Calculated properties

When Cs6TaNbPo8 (P-43m) is calculated with LAK, the hole effective mass mh* harmonically averaged over directions is 0.880 m_e.